| Formula | Method | Remark | Activation enthalpy at 298 K relative to the separated reactants on the singlet surface [kJ/mol] |
|---|---|---|---|
| the gas-phase oxidative addition Rh(CH2CHCH2)(CO) + N2H4 → Rh(CH2CHCH2)(NH2)2(CO) | r2SCAN-D4//ωB97X-D3(BJ) | the same calculation in ωB97M-V missed its lab check on activation energies; spin-contaminated | 10.4 |